Computed values

GaPt12Mn3 in P4/mmm, tetragonal, iridium substituting for platinum (Ir_Pt) (site 3 of 5), 8.33% Ir by HSE06 → density of states within about 0.4 eV of the Fermi energy 0.463 states/eV per atom, spin polarization near the Fermi level 9.88 %, net spin magnetisation per cell 14.54 Bohr magnetons, highest spin moment of any atom 4.347 Bohr magnetons
Sc5Sn2Sb in I4/mcm by PBEsol → density of states within about 0.4 eV of the Fermi energy 1.142 states/eV per atom
CaIr2Al9 in P6/mmm by r2SCAN+D3(BJ)-ATM → density of states within about 0.4 eV of the Fermi energy 0.163 states/eV per atom
IrTiO4 in I4_1md, tetragonal by r2SCAN+rVV10 → density of states within about 0.4 eV of the Fermi energy 0.411 states/eV per atom
NiMo3B3 in Cmcm, orthorhombic, tantalum substituting for molybdenum (Ta_Mo) (15-fold site), 1 in 18 by r2SCAN+rVV10 → density of states within about 0.4 eV of the Fermi energy 0.353 states/eV per atom
Ta7Ir6 in R-3m by HSE03 → density of states within about 0.4 eV of the Fermi energy 0.706 states/eV per atom
Nb6SeS3 in Amm2, orthorhombic by rev-vdW-DF2 → density of states within about 0.4 eV of the Fermi energy 0.549 states/eV per atom, mixing enthalpy with respect to I4/mmm Nb3Se2 and I4/mmm Nb3S2 3.283 meV per atom
Co6Ir2CuRu6 in Cm, monoclinic by HSE06 (remark: not the ground state) → density of states within about 0.4 eV of the Fermi energy 0.533 states/eV per atom, spin polarization near the Fermi level -5.52 %, highest spin moment of any atom 2.187 Bohr magnetons
Ga2CuTa in P4/mmm, tetragonal, molybdenum substituting for tantalum (Mo_Ta), 1 in 8 by r²SCAN → density of states within about 0.4 eV of the Fermi energy 0.253 states/eV per atom
SnZnPdIr in I-4m2, tetragonal by HSE06 → density of states within about 0.4 eV of the Fermi energy 0.252 states/eV per atom
TaNb7N12 in Pm by HISS (remark: doubtful: the cells may differ in a second way, such as a distortion that only some of them made, so their differences needn't come from the stated change) → density of states within about 0.4 eV of the Fermi energy 0.190 states/eV per atom
MoNbTa2B4 in Amm2, orthorhombic by PBEsol → density of states within about 0.4 eV of the Fermi energy 0.317 states/eV per atom
Mo2WTaSe8 in Imm2, orthorhombic, scandium substituting for molybdenum (Sc_Mo), 1 in 4 by rVV10 → density of states within about 0.4 eV of the Fermi energy 0.596 states/eV per atom
Co2NiO4 in Imma, orthorhombic, manganese substituting for cobalt (Mn_Co) (6-fold site), 1 in 8 by HSE12s (remark: doubtful: the run may have ended in a false, metastable or unconverged electronic or spin state) → density of states within about 0.4 eV of the Fermi energy 0.106 states/eV per atom, spin polarization near the Fermi level 100 %
Co3Rh3MoTa in P-6m2, hexagonal, neutral vacant cobalt site (Va_Co), 24-atom cell by r2SCAN+rVV10 → density of states within about 0.4 eV of the Fermi energy 0.690 states/eV per atom, spin polarization near the Fermi level -25.32 %, net spin magnetisation per cell 10.06 Bohr magnetons, highest spin moment of any atom 1.530 Bohr magnetons
Fe25Al2 in R-3m, rhombohedral, far pair by TM → density of states within about 0.4 eV of the Fermi energy 1.012 states/eV per atom, spin polarization near the Fermi level -55.21 %, net spin magnetisation per cell 63.46 Bohr magnetons, highest spin moment of any atom 2.623 Bohr magnetons
Nb2Sn3 in Cmce by r²SCAN → density of states within about 0.4 eV of the Fermi energy 0.536 states/eV per atom
AgKF3 in Pm-3m, cubic by r²SCAN → density of states within about 0.4 eV of the Fermi energy 0.270 states/eV per atom
TaZrLaN3 in P2_1/m, monoclinic, carbon substituting for nitrogen (C_N) (4-fold site), 1 in 12 by r2SCAN+SOC → density of states within about 0.4 eV of the Fermi energy 0.327 states/eV per atom
Ge3Si6C in Imm2, orthorhombic, neutral silicon on the germanium site (Si_Ge) (site 1 of 3), 50-atom cell by LDA → density of states within about 0.4 eV of the Fermi energy 0.070 states/eV per atom
CsCl-type AlNi, chromium substituting for nickel (Cr_Ni), 25% Cr by LDA (remark: doubtful: the average over energy may be far from the value at the Fermi level itself, and can even change the other way) → density of states within about 0.4 eV of the Fermi energy 0.658 states/eV per atom
Au4Cu in I4/mmm, neutral Au-on-Cu antisite, 25-atom cell by r²SCAN (remark: doubtful) → density of states within about 0.4 eV of the Fermi energy 0.248 states/eV per atom
L12 TiAl3 in Pm-3m, Hf substituting for Ti, 1 in 8 by LDA → density of states within about 0.4 eV of the Fermi energy 0.547 states/eV per atom
UNi4In in F-43m, Cd substituting for In, 1 in 4 by OFR2 (remark: doubtful) → density of states within about 0.4 eV of the Fermi energy 1.341 states/eV per atom, spin polarization near the Fermi level 25.52 %, net spin magnetisation per cell 3.709 Bohr magnetons
YMg5 in R32, rhombohedral, neutral vacant yttrium site (Va_Y), 24-atom cell by r²SCAN → density of states within about 0.4 eV of the Fermi energy 0.573 states/eV per atom
La4Au3Cu in Pmm2 by r²SCAN → density of states within about 0.4 eV of the Fermi energy 0.800 states/eV per atom
RhIrHfSc in F-43m, cubic, neutral hafnium on the rhodium site (Hf_Rh), 32-atom cell by r²SCAN → density of states within about 0.4 eV of the Fermi energy 0.692 states/eV per atom
1T-TiSe2 in P-3m1, trigonal, rhenium substituting for titanium (Re_Ti), 11.1% Re by rev-vdW-DF2 → density of states within about 0.4 eV of the Fermi energy 0.462 states/eV per atom
Al6CuRu3 in Amm2, orthorhombic by HSEsol → density of states within about 0.4 eV of the Fermi energy 0.258 states/eV per atom
SnGa6AgCa2 in P-4m2, tetragonal, neutral vacant calcium site (Va_Ca), 30-atom cell by optB88-vdW → density of states within about 0.4 eV of the Fermi energy 0.289 states/eV per atom
Cu2AgPd3 in P4/mmm, tetragonal by rev-vdW-DF2 → density of states within about 0.4 eV of the Fermi energy 1.039 states/eV per atom
MoP2 in Cmc21 by PBEsol → density of states within about 0.4 eV of the Fermi energy 0.179 states/eV per atom